{"compound": "In4Sb3N", "space_group": "P-43m", "method": "PBE", "remark": "doubtful: it includes the strain energy of another functional's geometry", "E_mix (ref. InSb and InN, both F-43m) [meV atom⁻¹]": 193.4}